First-principles data

* Sc3ZrO6 (space group P2_1/m, #11), neutral O vacancy (V_O) (site 4 of 6), 40-atom cell, from the pure elements: DFT-HSE06 (remark: doubtful: it includes the strain energy of another functional's geometry) ΔEf 6.1 eV